At the ωB97M-V//ωB97X-D3(BJ) level, the Br⁻ + CI2 dissociation channel of isolated CBrI2⁻ (remark: not checked against measurements) shows a reaction energy for dissociation at 0 K of 1.57 eV.
At the rev-vdW-DF2 level, the reaction Co(acac)3* + H* → Co(acac)2* + Hacac* on Co/Si-terminated CoSi(100) (Hacac: acetylacetone (enol), acac: acetylacetonate) (remark: this method puts whole depositions too far uphill) shows a reaction energy relative to isolated adsorbed species, without coadsorbate interactions of -1.44 eV.
At the scalar-relativistic MP2 level, the isolated neutral Si–Cl diatomic system (CM-frame energies, classical scattering off the repulsive wall of the lowest electronic state found) (remark: not checked against measurements) shows a diffusion cross-section Q⁽¹⁾ at E = 100 eV of 3.16 Å², a diffusion cross-section Q⁽¹⁾ at E = 300 eV of 1.67 Å², a diffusion cross-section Q⁽¹⁾ at E = 1000 eV of 0.744 Å² and a diffusion cross-section Q⁽¹⁾ at E = 3000 eV of 0.310 Å².
According to PBE0-D3(BJ), gaseous MoI4 (N2 bath gas at 100 Pa, reactant at 10 Pa) (remark: not checked against measurements; a ground state's spin is unsure) has a log10 of the equilibrium fraction of formula units present as monomers at 100 °C of 0.0, a log10 of the equilibrium fraction of formula units present as monomers at 200 °C of 0.0, a log10 of the equilibrium fraction of formula units present as monomers at 300 °C of 0.0 and a log10 of the equilibrium fraction of formula units present as monomers at 400 °C of 0.0.
According to ωB97M-V//ωB97X-D3(BJ), the gas-phase dissociation SnMe3(NCO)⁻ → SnMe2(NCO)⁻ + CH3 (remark: not checked against measurements) has a reaction energy for dissociation at 0 K of 0.68 eV.
According to rev-vdW-DF2, adsorbed CO on the (211) surface of rhodium (periodic surface cell of 1.07 square nanometres) has a φ (coverage 0.9 nm⁻²) of 5.50 eV, an average net Bader charge on each adsorbate at 0.9 nm^-2 of -0.25 e, a φ (coverage 5.6 nm⁻²) of 6.62 eV, an average net Bader charge on each adsorbate at 5.6 nm^-2 of -0.19 e, a φ (coverage 7.5 nm⁻²) of 6.65 eV and an average net Bader charge on each adsorbate at 7.5 nm^-2 of -0.16 e.
According to RPBE//rev-vdW-DF2, Ru(cyclo[C(C(CH3)2)CHCHC(CH3)CHCH]) adsorbed on Ru(0001) (remark: the same calculation in rev-vdW-DF2 missed its lab check) has an energy of formation from Ru(s), CH4(g) and H2(g) of 11.54 eV.
At the DFT-PBEsol level, Ni-doped polar orthorhombic ZrO2 (Pca2₁) with Ni on 9.38% of cation sites and charge-compensating vacancies on 4.69% of O sites (stress-free, one Zr29Ni3O61 SQS, most favourable unconstrained ferroelectric reversal path identified in a cell of 32 f.u.) (remark: not checked against measurements; its saddle is one of uniform reversal) shows a polarization switching barrier of 11.9 meV per formula unit.
At the transition-state theory on r2SCAN+rVV10 level, the reaction O-H* + Ru(tmm)(CO)3 → O-Ru(CO)3(tmm·H)* (Ru(tmm)(CO)3 = tricarbonyl(trimethylenemethane)ruthenium) at a full inhibitor layer of butylphosphonic acid (bound by BuPO3H2 + OH* → PC4H10O3* + H2O; 3.4 per nm²), less one molecule per cell, on amorphous SiO2 with 4.1 OH per nm² (1.45 nm² cell, gas at 10 Pa) (remark: not checked against measurements; one patch of a glass that a learned potential made; the product can fall back, so it assumes a further step that takes 1 s; the slab has a lower form; with estimated vibrations) shows a log10 of the site-normalised net rate (s⁻¹) at 150 °C, parallel reactions not considered of -15.9, a log10 of the site-normalised net rate (s⁻¹) at 250 °C, parallel reactions not considered of -15.6 and a log10 of the site-normalised net rate (s⁻¹) at 350 °C, parallel reactions not considered of -15.4.
According to LAK ΔSCF on r2SCAN geometries, an O atom (neighbours Zn at 1.97 Å (which has 4 O), In at 2.10 Å (6 O), In at 2.16 Å (5 O), In at 2.31 Å (5 O)) in amorphous InGaZnO_x (In/Ga/Zn molar ratio 3/1/2) (quenched sample no. 1, free of defects) (remark: not checked against measurements; a learned potential made the glass) has an oxygen 1s core-level binding energy minus its mean value in the film without defects of -0.21 eV.
At the RPBE ΔSCF on r2SCAN+rVV10 geometries level, a Cl atom (bonded to Si of the surface; one of 2 alike) of reacted TaCl5 (split into Cl3Ta (on Ni and Si) and 2 × Cl (on Si)) on clean (010) face of orthorhombic NiSi (Pnma, shortest axis b) (coverage = 0.89/nm2) (remark: not checked against measurements; the thin slab distorts; the surface is metastable, as it has a lower form; other products may be lower) shows a Cl 2p3/2 binding energy plus the adsorbate-free surface's work function, minus the mean 2p3/2 binding energy of the inequivalent Cl atoms bonded to Ta in gaseous TaCl5 of -2.71 eV.
At the r2SCAN+rVV10 level, a full inhibitor layer of 1,3-diisopropylimidazol-2-ylidene (bound by IiPr → IiPr*) on a-Al2O3 with a surface OH coverage of 7.2 per nm² (in-plane cell area 1.11 nm², areal density of 0.9 molecules/nm²) (remark: one more molecule would fit; one patch of a glass that a learned potential made; the slab has a lower form) shows a slab HOMO energy vs. vacuum of -5.49 eV and a lowest unoccupied level of the slab relative to vacuum of -0.88 eV.
According to r2SCAN on r2SCAN+rVV10 geometries, 2H-MoSe2 (P63/mmc) with As on 2.08% of the Se sites (6.7×10²⁰ cm⁻³) (bulk layered crystal, periodic array of neutral dopants, at the undoped r2SCAN+rVV10 lattice, no spin-orbit coupling) (remark: the same calculation in HSE06 missed its lab check) has a calculated ΔE_g on doping (host-like band edges) of -0.054 eV.
At the ωB97M-V//ωB97X-D3(BJ) level, the gas-phase dissociation BMe2(StBu)⁺ → BMe2 + StBu⁺ (rearranged) (remark: not checked against measurements) shows a reaction energy for dissociation at 0 K of 2.29 eV.
According to r2SCAN+rVV10, Zn-Ti co-doped wurtzite AlN with 16.7% Zn and 16.7% Ti on the cation sites (cell and ions relaxed to zero stress, single Al32Zn8Ti8N48 SQS cell) has a κ_⊥ (static, perpendicular to c, fixed strain) of 9.90 and a static dielectric tensor component ε_33 at fixed strain of 12.30.
At the r2SCAN + T-matrix and Boltzmann transport level, Cl on N's site in wurtzite AlN in P63mc (charge +2, no free-carrier scattering, 1e20 defects/cm³) (remark: this method missed its lab check on dopants that give free carriers; the defect's scattering is probably a little low) shows a ⟨τ_ph-def⁻¹⟩ at 2 THz of 0.27 ns⁻¹, a ⟨τ_ph-def⁻¹⟩ at 3 THz of 2.0 ns⁻¹, a ⟨τ_ph-def⁻¹⟩ at 4 THz of 14 ns⁻¹, a ⟨τ_ph-def⁻¹⟩ at 6 THz of 180 ns⁻¹, a ⟨τ_ph-def⁻¹⟩ at 8 THz of 140 ns⁻¹ and a ⟨τ_ph-def⁻¹⟩ at 12 THz of 130 ns⁻¹.
According to r2SCAN+rVV10 on rev-vdW-DF2 geometries, an ordered monolayer of the thiol C4H10S (R-SH → RS* + H*, R = butyl, H* on a surface anion) on bare Cu2O(111) (remark: this kind of calculation missed its lab check; a non-stoichiometric surface may be more stable; at one density or more, the molecules pull a cation off the surface, and may etch it; at one density or more, includes a rearrangement of the surface) has a grafting density σ with the lower energy per molecule (tested at 3.23 and 4.84) of 3.23 molecules/nm².
At the PBE0-D3(BJ)/SMD//B3LYP-D4 with no outer waters level, the aqueous conversion of [Si(C6H6O7)(OH)2(H2O)] (trigonal bipyramidal, singlet, ligand bound by 1 alcohol O and 1 carboxyl O, protonated at carboxyl O ×2) to [Si(C6H7O7)(OH)3] (tetrahedral, singlet, ligand bound by 1 alcohol O, protonated at carboxyl O ×3) (balanced by liquid water; ligand, in any protonation state: citrate) (remark: not checked against measurements) shows a Gibbs energy change under standard-state conditions at 25 °C of 5.2 kJ/mol.
According to RPBE//r2SCAN+rVV10, the reaction Hf* + TaCl5(g) → [1 Ta in Hf's place, with 1 Cl adsorbed]* + HfCl4(g) at a top Hf atom (originally bonded to 6 O) on bare monoclinic HfO2(-111) (1.31 nm² cell) (remark: not checked against measurements) has an energy of reaction for the conversion of -0.82 eV.
At the PBE0-D3(BJ) level, the gas-phase reaction P(iBu)Cl2 → PCl2 + iBu shows a bond dissociation enthalpy at 298 K of 278.0 kJ/mol and a ΔS_rxn at 298 K and 1 bar of 192 J/(mol K).
According to HSE06 on r2SCAN+rVV10 geometries, polar orthorhombic (Pca21) ZrO2 with Ge on 6.25% of the cation sites, with the dopants filling adjacent cation planes in turn, normal to the polar phase's c axis (stress-free, Zr30Ge2O64 cell) (remark: not checked against measurements) has a calculated bandgap energy (counting any defect levels) of 5.4 eV.
At the PBEsol + Boltzmann transport with a constant relaxation time level, BaMg2Pb2 in P4/nmm (r2SCAN lattice parameters and atomic positions) (remark: the same calculation in r2SCAN missed its lab check on Hall coefficients for a constant mean free path; the mean Hall coefficient's sign depends on the scattering that is assumed; so anisotropic that a polycrystal's value can lie far from the mean) shows an ordinary R_H (B ∥ a, B → 0, 295 K) of -5.08 ×10⁻¹⁰ m³/C, a low-field ordinary Hall coeff. (295 K, B ∥ c, n-type negative) of 0.802 ×10⁻¹⁰ m³/C and a direction-averaged ordinary low-field Hall coefficient R_H at 295 K (negative for electrons) of -3.12 ×10⁻¹⁰ m³/C.
At the r2SCAN+rVV10 level, Ru_4 cluster on an h-BN monolayer (lowest-energy structure lying parallel to the surface) shows a min. d(Ru–Ru), intracluster of 2.24 Å, a shortest distance to a surface B atom of 2.14 Å, a total Bader charge of the cluster of 0.28 e, a total Hirshfeld spin moment of the cluster of 1.9 μ_B and a binding energy of the cluster to the surface, relative to the free cluster in the same frozen geometry (positive if bound) of 1.19 eV.
According to LAK, Y3ReB7 in Cmcm (r2SCAN-relaxed structure, a < c < b) has a Fermi velocity averaged over the Fermi surface of 2.49 ×10⁵ m/s.
At the ωB97M(2)//PBE0-D3(BJ) level, the gas-phase reaction Hf(NHtBu)(OMe)3 → Hf(NH2)(OMe)3 + Me2C=CH2 (remark: not checked against measurements) shows a single-step barrier height in enthalpy at 298 K of 292.1 kJ/mol.
At the BEEF-vdW on rescaled rev-vdW-DF2 geometries level, O_Ta in ε-TaN(10-11) (N termination, site depth 3.7 Å) (oxygen relaxes away from the ideal site) (remark: the same calculation in rev-vdW-DF2 missed its lab check on pure metals; metastable, as a structure with a displaced host atom lies over 1 eV lower) shows an incorporation energy of O in place of Ta (vs. gaseous H2O less H2 for O, crystalline Ta for the removed atom) of 3.41 eV.
According to DFT (r2SCAN), an O atom (neighbours Ga at 1.80 Å (which has 4 O), Zn at 1.91 Å (4 O), In at 2.19 Å (5 O); 2.47 Å from the defect) at interstitial H (charge -1; as H on metal; nearest metals In at 1.8 Å, Zn at 2.0 Å, In at 2.8 Å, In at 2.9 Å and Ga at 2.9 Å) in amorphous InGaZnO_x (In/Ga/Zn molar ratio 2/1/1) (remark: such values missed their lab check; a learned potential made the glass; usually not the lowest form at this charge) has a ¹⁷O NMR quadrupolar coupling parameter C_Q of 4.23 MHz and an EFG tensor asymmetry of 0.34.
According to r2SCAN-D4//ωB97X-D3(BJ), the gas-phase ion-pair formation e⁻ + Ti(NMe2)(OH) → Ti(NMe2)⁺ + OH⁻ + e⁻ (remark: not checked against measurements) has a 0 K thermochemical limit for the reaction of 9.45 eV.
According to DFT (r2SCAN), Al at the Σ3 (112)[1-10] CTB in BCC Mo (on Mo sites, solute coverage 1.37 atoms/nm²) (remark: the solute's site lies off the boundary plane) has a min. Al-Mo interatomic distance, d_min of 2.70 Å, a Bader charge on the aluminum solute of 1.00 e and a segregation-induced normal expansion of the grain boundary, relative to the undecorated boundary of -0.01 Å.
At the LAK on r2SCAN geometries level, an O vacancy holding one H (charge 0; as H on metal; the missing O was bonded to 3 Ga; nearest metals Ga at 1.7 Å, Ga at 1.9 Å, Ga at 2.2 Å, Zn at 3.1 Å and Ga at 3.1 Å) in amorphous gallium zinc oxide with an atomic Ga:Zn ratio of 2:1 (remark: not checked against measurements; a learned potential made the glass; this form is never the stable one in HSE06) shows a square root of the second central moment of the full EPR spectrum due to In, Ga and H hyperfine interactions of 104.9 mT, a square root of the second central moment of the full EPR spectrum due to In, Ga and H hyperfine interactions without the nucleus contributing most of 17.0 mT and a spin-density participation ratio normalised to a cell of about 170 atoms of 0.037.
According to HSE06 on r2SCAN+rVV10 geometries, monolayer SnTe in the SnS structure (biaxially strained by +2%, polar distortion removed, polar-phase cell retained) (remark: not checked against measurements) has an E_tot w.r.t. the polar form of 47.43 meV per 4-atom cell.
According to DFT (r2SCAN), a N_F center in fluorite CaF2 has a Bader charge on N for defect charge state q = +3 of 0.58 e, a Bader charge on N for defect charge state q = +2 of 0.05 e, a Bader charge on N for defect charge state q = +1 of -0.33 e, a Bader charge on N for defect charge state q = 0 of -0.79 e, a Bader charge on N for defect charge state q = -1 of -1.39 e and a Bader charge on N for defect charge state q = -2 of -1.91 e.